{"formula": "LiPbP3O9", "sg": "P-1", "xc": "r²SCANh", "formation energy per atom [eV atom⁻¹]": -2.3}
{"formula": "GeO5Te", "sg": "P2_1", "xc": "DFT (r2SCAN)", "formation energy per atom [eV atom⁻¹]": -1.3}
{"formula": "LaCd9Al2", "sg": "I41/amd", "xc": "DFT (r2SCAN)", "formation energy per atom [eV atom⁻¹]": -0.1}
{"formula": "Mg2Sn9O13 (magnesium tin oxide)", "sg": "C2/m", "xc": "DFT (r2SCAN)", "formation energy per atom [eV atom⁻¹]": -1.7}